With r2SCAN + spin-orbit coupling, we obtain for HgY (Pm-3m) (r2SCAN-relaxed structure) an areal ballistic conductance for transport normal to the (001) plane of 0.494 ×10¹⁵ S/m², an areal ballistic conductance for transport normal to the (110) plane of 0.565 ×10¹⁵ S/m² and an areal ballistic conductance for transport normal to the (111) plane of 0.588 ×10¹⁵ S/m².
With r2SCAN+rVV10, we obtain for one CH4 molecule on free-standing monolayer h-BN with a triangular nine-atom hole (six B and three N) whose 9 rim atoms each carry one H (at the transition state for passing through) a ν_imag along the path (sheet atoms frozen) of 143 cm-1.
Calculations on the surface reaction CNH(ads) → NH(ads) + C(ads) on Si-terminated IrSi(011) (lattice constants b < a < c) with harmonic transition-state theory on RPBE//rev-vdW-DF2 yield a log10(kf/s⁻¹) at 200 °C of -11.0, a log10(kf/s⁻¹) at 300 °C of -6.8, a log10(kf/s⁻¹) at 400 °C of -3.8 and a log10 of the site-normalized backward rate constant in s⁻¹ at unit coverages, 300 °C of 8.2.
With B3LYP-D4/C-PCM with no outer waters, we obtain for [MoO3(C2H4NO2)]⁻ in aqueous solution (distorted trigonal bipyramidal, singlet, ligand bound by 1 O on N and 1 carbonyl O, protonated at amide N; ligand, in any protonation state: acetohydroxamate) a maximum harmonic vibrational wavenumber of 3573 cm-1.
Calculations on dissociative electron attachment to gas-phase AsO2 yielding O⁻ and AsO with B2GP-PLYP-D3(BJ)//ωB97X-D3(BJ) (remark: not checked against measurements) yield an Eth (thermochemical, 0 K) of 2.19 eV.
With r2SCAN + transition-state theory with r2SCAN vibrations, we obtain for Re vacancy in Al6Re (Cmcm) (remark: this method missed its lab check on diffusion in compounds; a lower path may exist; may not be converged with the cell's size) a log₁₀ of the defect's own diffusivity parallel to c (cm²/s, not multiplied by defect concentration) at 300 °C of -36.9.
Calculations on the reaction Hf(OiPr)4 → C12H27HfO4* + H* (by C-H scission; Hf(OiPr)4 = tetraisopropoxohafnium) at a full inhibitor layer of butanethiol (bound by BuSH → C4H9S* + ½ H2; 6.1 per nm²), less one molecule per cell, on clean Cu(111) surface (lateral cell area 1.48 nm², under 10 Pa of gas) with transition-state theory on optB88-vdW//r2SCAN+rVV10 (remark: not checked against measurements; an unconfirmed saddle; with estimated vibrations) yield an Arrhenius activation energy of the reaction from the adsorbed state at 250 °C of 1.73 eV, a decadic logarithm of the rate coefficient in s⁻¹ for reaction out of the adsorbed state at 250 °C of -4.7 and a log10 of the reaction probability per surface collision at 250 °C of -13.5.
Calculations on the O-O pair (interstitial O) in Rh (Fm-3m) (periodic simulation cell of 108 sites) with r2SCAN (remark: not checked against measurements; the interaction reaches far, so further shells and periodic images may matter; only an order of magnitude, with no vibrational entropy) yield a log10 of the equilibrium association constant K = [XY]/([X][Y]) in dilute solution at 100 °C (pair and free-solute concentrations per host atom) of 4.1 and a log10 of the equilibrium association constant K = [XY]/([X][Y]) in dilute solution at 400 °C (pair and free-solute concentrations per host atom) of 2.3.